{"compound": "free-standing ZrO₂ slab (parent phase: tetragonal P42/nmc, orientation: (112), cation layers: 4)", "system": "Miller indices referred to a 3.6 × 3.6 × 5.2 Å cell, clean surface", "method": "PBEsol on r2SCAN+rVV10 geometries", "remark": "not checked against measurements; the film left that phase as it relaxed, and what it became depends on the search", "excess energy per surface area (mean of both faces, relative to the crystal) [J/m²]": 1.292, "energy relative to the bulk monoclinic (P21/c) phase [meV per cation]": 824.2, "magnitude of the difference between its faces' vacuum levels [eV]": 0.00}
{"compound": "interstitial H in amorphous InGaZnO4", "system": "168-atom sample no. 7, Fermi level at the conduction band minimum, against ½H2", "method": "hybrid DFT (HSE06)", "remark": "a learned potential made the glass; the activation energy is too high, to judge by measurements", "lowest formation energy plus long-range migration barrier (charge +1) [eV]": 0.19}
{"compound": "am-SiO₂ with a surface OH concentration of 4.1 per nm²", "system": "C atom (in C6H16NSi; bonded to 2 H, N and C; one of 2 alike) of the adsorbed product of the step O-H* + SiMe3(NEt2) → O-SiMe2(NEt2)* + CH4, adsorbed at a surface density of 0.69 × 10¹⁴ per cm²", "method": "r2SCAN ΔSCF on r2SCAN+rVV10 geometries", "remark": "its lab check passed, but had no case like this; one small patch, and a learned potential made the glass; the surface is metastable, as it has a lower form; the product may have lower forms", "core-level C 1s binding energy (from the vacuum level of the adsorbate-free surface, calibrated to one measured line) [eV]": 291.07}
{"compound": "diamond (carbon)", "system": "substitutional cobalt (CoC)", "method": "hybrid DFT (HSE06)", "remark": "less sure for a partly filled d or f shell; the host's gap may be too narrow; this method missed its lab check", "transition level above valence band (+1/0) [eV]": 1.90, "transition level below conduction band (+1/0) [eV]": 3.40, "transition level above valence band (0/-1) [eV]": 3.27, "transition level below conduction band (0/-1) [eV]": 2.03, "transition level above valence band (-1/-2) [eV]": 4.51, "transition level below conduction band (-1/-2) [eV]": 0.79}
{"compound": "t-Hf₀.₅Zr₀.₅O₂:Dy (P42/nmc) with 6.25% Dy on the cation sublattice and 1.56% charge-compensating V_O on the O sublattice", "system": "fully relaxed, single Hf₁₅Zr₁₅Dy₂O₆₃ SQS", "method": "DFT-PBEsol", "remark": "the same calculation in r2SCAN+rVV10 missed its lab check", "energy relative to the polar Pca21 phase [meV per formula unit]": 17.8}
{"compound": "amorphous In-Ga-Zn oxide (In:Ga:Zn = 5:1:6)", "system": "O atom (bonded to 2 In and 2 Zn at 2.02 to 2.19 Å), defect-free, quenched sample 1", "method": "r2SCAN with semicore states", "remark": "such values missed their lab check; a learned potential made the glass", "quadrupole coupling C_Q of ¹⁷O [MHz]": 2.37}
{"compound": "[Y(HO₂)₂(H₂O)₅]⁺ = [Y(HO₂)₂(OH)(H₂O)₃] + H₂O + H⁺ (aqueous)", "system": "ligand, in any protonation state: peroxide", "method": "ωB97M-V/SMD//B3LYP-D4 with no outer waters and a literature proton hydration energy", "remark": "this method missed its lab check; the method's mean absolute error on like measurements is 4.1 log units", "pKa at 25 °C": 9.3, "standard Gibbs energy of reaction at 25 °C [kJ/mol]": 52.9}
{"compound": "interstitial H near the interface of HfO2 on Si(001)", "system": "0.9 Å into the Si from interface 1, the upper (001) face of Si against HfO2, bonded to 1 O at charge +1, bonded to 1 Si at charge -1", "method": "hybrid DFT (HSE06)", "remark": "one site in one model; shallow levels aren't counted; its depth differs with its charge", "stable charge with the Fermi level at the VBM of Si [e]": 1, "stable charge with the Fermi level at the CBM of Si [e]": -1}
{"compound": "gas-phase dissociative electron attachment e⁻ + pyrrolidine → C4H8N (SMILES [CH]1CCCN1) + H⁻", "method": "r2SCAN-D4//ωB97X-D3(BJ)", "remark": "not checked against measurements", "thermochemical threshold energy at 0 K [eV]": 2.90}
{"compound": "(0001) surface of β-Si₃N₄ with 6.0 OH and 6.0 NH groups per square nanometre", "system": "reaction O-H* + Ru(EtCp)(dmpd) → O-Ru(dmpd)* + EtCpH (Ru(EtCp)(dmpd) = (2,4-dimethylpentadienyl)(ethylcyclopentadienyl)ruthenium), 1.50 nm² of surface per supercell", "method": "r2SCAN+rVV10", "remark": "not checked against measurements; the slab has a lower form", "reaction energy (from the separated reactants to the adsorbed products) [eV]": 0.27, "reaction energy (from the separated reactants to the separated products) [eV]": 1.56, "desorption energy of the gaseous product [eV]": 1.30}
{"compound": "α-phase Al₂O₃(0001) surface after hydroxylation, with an areal density of bridging OH of 15.3 nm⁻²", "system": "reaction O-AlMeCl* + H2O → O-AlCl(OH)* + CH4 (co-reactant's ligand exchange; following O-H* + AlMe2Cl → O-AlMeCl* + CH4; the grafted Al is bonded to one O and two OH of the surface), slab model with a 1.37 nm² lateral cell", "method": "HSE06-D3(BJ)//r2SCAN+rVV10", "remark": "r2SCAN+rVV10 missed its lab check on barriers", "activation barrier (from the adsorbed state) [eV]": 0.73, "transition-state energy (relative to the separated reactants) [eV]": 0.10, "reverse barrier (from the adsorbed products) [eV]": 2.08}
{"compound": "cubic silicon (Si)", "space_group": "Fd3̄m", "system": "PKA on the Si sublattice, [0.69 1 -0.38] recoil in a 144-atom cell at 0 K, 4-fold Si coordination, launched 54° from the vector to a bonded neighbour, initial line of flight passing 1.2 Å from the Si atom 4.3 Å ahead", "method": "r2SCAN molecular dynamics", "remark": "not checked against measurements; may be too low, as the damage wasn't relaxed; from the kinematics of one head-on collision with a free atom", "minimum H ion energy to give the threshold recoil (for any lasting damage) [eV]": 85.2, "minimum He ion energy to give the threshold recoil (for any lasting damage) [eV]": 26.1, "minimum B ion energy to give the threshold recoil (for any lasting damage) [eV]": 14.2, "minimum F ion energy to give the threshold recoil (for any lasting damage) [eV]": 11.8, "minimum Ar ion energy to give the threshold recoil (for any lasting damage) [eV]": 11.8, "minimum As ion energy to give the threshold recoil (for any lasting damage) [eV]": 14.4}
{"compound": "aqueous half-reaction [Ir(OH)4(H2O)2] + H⁺ + e⁻ ⇌ [Ir(OH)3(H2O)3]", "method": "r2SCAN-D4/SMD//B3LYP-D4 with no outer waters", "remark": "the same calculation in ωB97M-V/SMD missed its lab check; the method's mean absolute error on like measurements is 0.26 V", "standard reduction potential vs SHE [V]": 0.16}
{"compound": "AlI₃ on the Al/Ni-terminated (110) surface of NiAl", "method": "r2SCAN+rVV10//rev-vdW-DF2", "remark": "the same calculation in rev-vdW-DF2 missed its lab check on binding energies", "harmonic free energy of adsorption at 10 Pa (200 °C) [eV]": -0.89, "harmonic free energy of adsorption at 10 Pa (300 °C) [eV]": -0.63, "harmonic free energy of adsorption at 10 Pa (400 °C) [eV]": -0.37}
{"compound": "vacancy-compensated Mg-doped wurtzite Al₀.₆₇Sc₀.₃₃N (Mg on 6.25% of cation sites, vacancies on 2.08% of N sites)", "system": "fully relaxed, single Al₂₉Sc₁₆Mg₃N₄₇ SQS", "method": "DFT-PBEsol", "remark": "not checked against measurements", "lattice constant a [Å]": 3.297, "lattice constant c [Å]": 4.954}
{"compound": "tetragonal tungsten disilicide (WSi₂)", "space_group": "I4/mmm", "system": "Co dissolved, Δμ_i ≤ 0 and vacancy E_f ≥ 0 as the only bounds on the rich limits, no limits from other compounds", "method": "DFT (r2SCAN)", "remark": "not checked against measurements; may not be converged with the cell's size; the lone guest isn't fully relaxed; this route is in doubt", "equilibrium activation energy of diffusion as an interstitial, from its most stable site (W-rich) [eV]": 5.02, "equilibrium activation energy of diffusion as an interstitial, from its most stable site (Si-rich) [eV]": 5.52}
{"compound": "hexagonal pentatitanium trisilicide (Ti₅Si₃)", "space_group": "P6₃/mcm", "system": "Cu dissolved, Δμ_i ≤ 0 and vacancy E_f ≥ 0 as the only bounds on the rich limits, no limits from other compounds", "method": "DFT (r2SCAN)", "remark": "not checked against measurements", "equilibrium activation energy of diffusion as an interstitial, from its most stable site (Ti-rich) [eV]": 1.50, "equilibrium activation energy of diffusion as an interstitial, from its most stable site (Si-rich) [eV]": 1.08}
{"compound": "gaseous BH(vinyl)", "system": "name: hydrido(vinyl)boron", "method": "ωB97M-V//ωB97X-D3(BJ)", "remark": "not checked against measurements", "adiabatic ionization energy [eV]": 6.90}
{"compound": "O vacancy in the vicinity of the a-InGaZnO₄/a-Al₂O₃ interface", "system": "interface 1, depth 5.1 Å into a-InGaZnO₄, CN(Ga) = 2, CN(Zn) = 2, Fermi energy at the a-InGaZnO₄ VBM, molecular O₂ as reference", "method": "hybrid DFT (HSE06)", "remark": "one site in one model; not checked against measurements", "formation energy (charge +1) [eV]": 1.60, "formation energy (charge 0) [eV]": 4.06}
{"compound": "HF* → F* + H* on O-precovered Mo(110) (10.7 O/nm²)", "system": "slab area 1.12 × 10⁻¹⁴ cm² per cell", "method": "harmonic transition-state theory on RPBE//rev-vdW-DF2", "remark": "the layer rearranges into a lower form than its reference; the layer has a lower arrangement that the search missed", "log10 of the backward rate constant in s⁻¹ (300 °C, per site at unit coverages)": -1.9}
{"compound": "W-site Cl at the commensurate WSi₂(110)/TaN(0001) heterointerface, with tetragonal WSi₂ and Ta-terminated TaN of WC type", "system": "1 solute per 0.71 nm², 4:9 surface unit cell match, twist angle 0.2°, TaN strain 3.1% and 2.3%", "method": "DFT (r2SCAN)", "remark": "this method missed its lab check; an idealized interface, with no sites tried inside the TaN; the host has moments that may be an artifact; the conductor would break within itself first", "Rice-Wang change in the work of separation per solute atom (negative if embrittling) (solute on the WSi2 fracture surface) [eV]": -3.67, "change in the work of separation per area (solute on the WSi2 fracture surface) [J/m²]": -0.83}
{"compound": "gaseous IrCp(C2H4)2⁺", "system": "doublet, cation of: (cyclopentadienyl)bis(ethylene)iridium", "method": "ωB97X-D3(BJ)", "shortest Ir-C distance (center to ligand) [Å]": 2.170, "longest Ir-C distance (center to ligand) [Å]": 2.241, "C2H4-Ir-C2H4 angle [degrees]": 94, "smallest C2H4-Ir-Cp angle [degrees]": 129, "largest C2H4-Ir-Cp angle [degrees]": 132}
{"compound": "SiCl₂OCH(CH₂N(CH₃)₂)(CH₃) at the Si-terminated NiSi₂ (111) surface", "method": "rev-vdW-DF2", "shortest bond from adsorbate N to surface Si [Å]": 2.17, "shortest bond from adsorbate Si to surface Si [Å]": 2.36, "C-C bond length within the adsorbate [Å]": 1.52, "longest C-N bond length within the adsorbate [Å]": 1.50, "C-O bond length within the adsorbate [Å]": 1.44, "O-Si bond length within the adsorbate [Å]": 1.66}
{"compound": "the reaction CH3I* → CH3* + I* on Si-terminated CoSi2(111)", "method": "harmonic transition-state theory on r2SCAN+rVV10//rev-vdW-DF2", "remark": "the same calculation in rev-vdW-DF2 missed its lab check on barriers", "log10 of the forward rate constant in s⁻¹ (200 °C)": 5.1, "log10 of the forward rate constant in s⁻¹ (300 °C)": 6.5, "log10 of the forward rate constant in s⁻¹ (400 °C)": 7.4, "log10 of the backward rate constant in s⁻¹ (300 °C, per site at unit coverages)": -7.1, "log10 of the reaction probability per collision from the gas (300 °C)": -3.3}
{"compound": "H2O adsorbed on bare RuAl(110)", "system": "coverage 1.00 per nm², intact", "method": "r2SCAN+rVV10", "deformation energy of the surface [eV]": 0.04, "deformation energy of the adsorbate [eV]": 0.01, "interaction energy of the deformed adsorbate and surface [eV]": -0.71, "nonlocal dispersion term of the adsorption energy [eV]": -0.12, "zero-point energy change on adsorption [eV]": 0.08, "highest harmonic wavenumber of the adsorbate [cm-1]": 3827}
{"compound": "gaseous GaH(NH2)", "system": "name: amidohydridogallium", "method": "binary-encounter-Bethe (BEB) theory on Hartree-Fock orbitals with an ωB97M-V threshold", "remark": "not checked against measurements", "electron-impact ionization rate coefficient (Maxwellian electrons, kT = 2 eV) [m³/s]": 3.8e-16, "electron-impact ionization rate coefficient (Maxwellian electrons, kT = 3 eV) [m³/s]": 2.3e-15, "electron-impact ionization rate coefficient (Maxwellian electrons, kT = 5 eV) [m³/s]": 1.1e-14, "electron-impact ionization rate coefficient (Maxwellian electrons, kT = 10 eV) [m³/s]": 5e-14}
{"compound": "HfO₂ (polar orthorhombic, No. 29) doped with Si and Ce on 6.25% and 6.25% of the cation sites respectively", "system": "fully relaxed, single Hf₂₈Si₂Ce₂O₆₄ SQS", "method": "r2SCAN+rVV10", "mean Bader charge of Si [e]": 3.28, "mean Bader charge of Hf [e]": 2.73, "mean Bader charge of Ce [e]": 2.42, "mean Bader charge of O [e]": -1.37}
{"compound": "monoclinic P21/c Hf₀.₅Zr₀.₅O₂ co-doped with Al (3.12%) and Ta (3.12%) on the cation sublattice", "system": "fully relaxed, single Hf₁₅Zr₁₅AlTaO₆₄ SQS", "method": "DFT (LDA)", "remark": "not checked against measurements", "theoretical band gap (counting any defect levels) [eV]": 3.55}
{"compound": "gas-phase dissociative ionization e⁻ + Al(OiPr) → Al + OiPr⁺ (rearranged) + 2 e⁻", "method": "ωB97M-V//ωB97X-D3(BJ)", "remark": "not checked against measurements", "thermochemical threshold energy at 0 K [eV]": 10.71}
{"compound": "the aqueous conversion of [Pb(C6H5O7)(H2O)2]⁻ (roughly square pyramidal, singlet, ligand bound by 1 alcohol OH and 2 carboxyl O, protonated at coordinated alcohol O) to [Pb(C6H5O7)]⁻ (trigonal pyramidal, singlet, ligand bound by 1 alcohol OH and 2 carboxyl O, protonated at coordinated alcohol O)", "system": "balanced by liquid water; ligand, in any protonation state: citrate", "method": "LC-ωPBE-D3(BJ)/SMD//B3LYP-D4 with no outer waters", "remark": "not checked against measurements", "standard Gibbs energy change at 25 °C [kJ/mol]": -14.1}
{"compound": "the reactant complex of the gas-phase oxidative addition RuCl4 + NH3 → RuH(NH2)Cl4", "system": "singlet", "method": "PBE0-D3(BJ)//ωB97X-D3(BJ)", "remark": "not checked against measurements; a ground state's spin is unsure", "enthalpy at 298 K relative to the separated reactants [kJ/mol]": -109.5}
{"compound": "wurtzite AlN with Zn on 8.33% of the cation sites and Ta on 4.17% of the cation sites", "system": "stress-free, one quasi-random Al42Zn4Ta2N48 cell, uniform polarization reversal through the layered hexagonal structure", "method": "DFT (r2SCAN)", "remark": "not checked against measurements", "switching barrier [meV per formula unit]": 220.8, "energy of the reversed state relative to the start, with the dopants left in place [meV per formula unit]": 1.9, "spontaneous polarization (half the charge switched along c) [μC/cm²]": 132.0}